DFT results

- (001) MgO/ZnO superlattice in the rock-salt structure, period: 2 + 1 cation planes, stress: zero, space group: I4/mmm: r2SCAN+rVV10 (remark: not checked against measurements) mean bond length of Mg 2.103 Å, shortest bond of Mg 2.093 Å, effective coordination number of Mg 6, largest displacement of Mg from its ideal site 0.01 Å, mean bond length of Zn 2.114 Å, shortest bond of Zn 2.108 Å